Calculations on Ge (Fd-3m) with Zn on 0.781% of the Ge sites (3.4×10²⁰ cm⁻³) (periodic array of neutral dopants, at the undoped r2SCAN lattice, no spin-orbit coupling, conduction band edge taken at L) with TASK on r2SCAN geometries (remark: not checked against measurements) yield an E_c(Γ) − E_CBM in the undoped host of -0.077 eV, a Γ-valley energy relative to the conduction band edge (doped minus undoped) of 0.007 eV, an E_Δ − E_CBM (undoped, valley at k = 0.81 k_X) of 0.439 eV and a (E_Δ − E_c)_doped − (E_Δ − E_c)_undoped for the conduction valley at k = 0.81 ΓX of -0.004 eV.
Calculations on an O vacancy near the interface of SiO2 on the polar faces of Al0.25Ga0.75N (1.0 Å into the amorphous SiO2 from interface 1, the metal face, (0001), of Al0.25Ga0.75N against SiO2, at a site bonded to 1 Al + 1 Si) with HISS (remark: one site in one model; includes a wider rearrangement of the stack; the same calculation in HSE06 missed its lab check) yield a +2/0 CTL relative to the Al0.25Ga0.75N VBM of 2.74 eV.
With r2SCAN, we obtain for a Ga atom (with a share of the trapped electrons; neighbours O at 1.90, 1.92 and 1.97 Å; nearest metal Ga at 2.52 Å; 4.04 Å from the defect) at interstitial H (charge -1; as a hydroxyl; nearest metals Zn at 2.3 Å, Ga at 2.5 Å, Ga at 3.1 Å, Zn at 3.4 Å and Ga at 3.4 Å) in amorphous Ga-Zn oxide (Ga:Zn = 2:1) (remark: not checked against measurements; a learned potential made the glass; metals trap two of the electrons; without the cell's charged background, about 0.2 eV higher per unit of positive charge; with the core hole its sign may differ) an initial-state Ga 1s core-level binding energy shift relative to the Ga average in the defect-free film of -0.10 eV and a defect-induced initial-state shift in the Ga 1s binding energy of the same atom of 0.16 eV.
Calculations on C diffusing interstitially in zirconium diboride (ZrB2) (#191) (path involves B kick-out, forming C_B) with RPBE on rescaled r2SCAN geometries (remark: not checked against measurements) yield a classical (001) in-plane migration barrier (no ZPE) of 1.19 eV and a diffusion barrier in the (001) plane with r2SCAN zero-point correction of 1.14 eV.
With r2SCAN, we obtain for a Ga atom (neighbours O at 1.83, 1.85 and 1.86 Å; H at 1.64 Å; nearest metal In at 3.17 Å; 1.64 Å from the defect) at an O vacancy holding one H (charge -1; as H on metal; the missing O was bonded to 1 In and 2 Ga; nearest metals Ga at 1.7 Å, In at 2.0 Å, Ga at 3.0 Å, Ga at 3.5 Å and Ga at 3.5 Å) in amorphous In-Ga oxide (In:Ga = 1:1) (remark: such values missed their lab check; a learned potential made the glass; it may ionize in a larger cell; metals trap two of the electrons, and in HSE06 such forms are almost never as stable as charge +1; includes a lasting rearrangement of the glass) a ⁷¹Ga C_Q of 13.5 MHz and a quadrupolar asymmetry of 0.49.
With r2SCAN+rVV10, we obtain for one Sc adatom on free-standing monolayer h-BN with a four-atom hole (one N and its three neighbours) whose 6 rim atoms are replaced by O (saddle-point geometry for through-sheet diffusion) a magnitude of z relative to the sheet midplane of 0.01 Å, a Sc Bader charge of 0.82 e, a local magnetic moment on the Sc atom from Hirshfeld partitioning of 1.24 Bohr magnetons, a total magnetization of 1 Bohr magnetons, a closest Sc–O distance of 2.33 Å and a closest Sc–B distance of 2.71 Å.
Calculations on EtSH adsorbed on fluorinated anatase TiO2(001), with 4.7 terminal F per nm² (molecularly adsorbed at 0.78 per nm²) with r2SCAN+rVV10 (remark: the real surface's reconstruction is left out) yield a shortest interfacial S-Ti bond, adsorbate S to substrate Ti of 2.60 Å and a largest adsorption-induced change in S-C bond length of 0.014 Å.
Calculations on a Ga atom (bonded to 4 O; 2.94 Å from the defect) at interstitial H (charge -1; as a hydroxyl; nearest metals Ga at 2.2 Å, Ga at 2.3 Å, Ga at 2.3 Å, Ga at 2.6 Å and Ga at 2.7 Å) in a-In-Ga-O (cation ratio In:Ga = 1:5) with LAK on r2SCAN geometries (remark: such values missed their lab check; a learned potential made the glass; metals trap two of the electrons, and in HSE06 such forms are almost never as stable as charge +1; includes a lasting rearrangement of the glass; the sign means little, as η is near 1) yield a ⁷¹Ga C_Q of -19.8 MHz.
Calculations on S on O's site next to Sr on Hf's site in monoclinic HfO2 (P21/c) (in its lowest form at each charge) with DD-r2SCAN (remark: not checked against measurements) yield a ΔV_rel (q = -2, E_F = E_V) of 17.0 Å^3, a relaxation volume for q = -2, E_F at the CBM of 14.5 Å^3, a slope of defect formation energy vs. (001) biaxial tensile strain, charge state -2, Fermi level at VBM of -585 meV/% and a dE^f/dε under [100] uniaxial tension, charge state -2, E_F = E_V of -165 meV/%.
Calculations on Mn at an interstitial site in zinc-blende GeSi (an ordered alloy, charge +2, spin 5/2, about Td symmetry, nucleus: Si with 4 Ge at 2.40 to 2.47 Å and 1 Mn at 2.51 Å, 2.51 Å from the atom with the most spin, mean of 4 alike) with PBEsol on HSE06 geometries (remark: the isotropic part lacks core polarization) yield a ²⁹Si Fermi contact term of 3.20 MHz and a ²⁹Si anisotropic hyperfine parameter b (with A∥ = a + 2b) of 1.04 MHz.
With r2SCAN, we obtain for an O atom (bonded to 2 Ga and 1 Zn; 3.62 Å from the defect) at interstitial H (charge +1; as a hydroxyl; nearest metals Ga at 2.3 Å, Zn at 2.4 Å, Zn at 2.5 Å, Zn at 2.7 Å and Ga at 2.9 Å) in amorphous oxide with a metal composition of In:Ga:Zn = 1:3:2 (remark: not checked against measurements; a learned potential made the glass; includes a lasting rearrangement of the glass; without the cell's charged background, about 0.2 eV higher per unit of positive charge; with the core hole its sign may differ) an initial-state O 1s core-level binding energy shift relative to the O average in the defect-free film of -0.02 eV and a defect-induced initial-state shift in the O 1s binding energy of the same atom of 0.00 eV.
Calculations on an N atom (in C7H11NZr; bonded to 2 C and Zr; accepting an H bond from O) of the adsorbed product of the step O-H* + O-Zr(C5H5)(NMe2)2* → (O)2Zr(C5H5)(NMe2)* + HNMe2 (earlier: ZrCp(NMe2)3 binds at O-H and loses NMe2 as HNMe2) on hydroxylated α-Al2O3(0001) (15.3 bridging OH/nm²) (coverage 0.73 × 10¹⁴ cm⁻²) with HSE06 ΔSCF on r2SCAN+rVV10 geometries (remark: its lab check passed, but had no case like this; the product may have lower forms) yield a BE(N 1s) relative to E_vac of the surface prior to adsorption (single-line experimental calibration) of 401.55 eV.